First-principles data

Calculations on P at the symmetric [1-210] tilt grain boundary with (10-12) boundary plane in hcp Ru (one solute atom per 0.69 nm²) with r2SCAN (remark: this method missed its lab check) yield a segregation energy from a substitutional site in bulk Ru (negative if bound) (most stable site) of -1.50 eV.